Calculated properties

Rh2MgSc2 [P4/mbm, #127] was studied in DFT (r2SCAN), where its Sc 3d orbital occupancy per atom equals 1.8, its occupied Sc 3d band center relative to the Fermi level equals -2.38 eV, its Rh 4d orbital occupancy per atom equals 8.6 and its occupied Rh 4d band center relative to the Fermi level equals -2.60 eV. Within r²SCAN+rVV10, BaCuBi [P-6m2] is found to have a Ba 5p orbital occupancy per atom of 6.0, an occupied Ba 5p band center relative to the Fermi level of -14.27 eV, a Cu 3d orbital occupancy per atom of 9.9, an occupied Cu 3d band center relative to the Fermi level of -3.08 eV, a Bi 6s orbital occupancy per atom of 1.8 and an occupied Bi 6s band center relative to the Fermi level of -11.06 eV.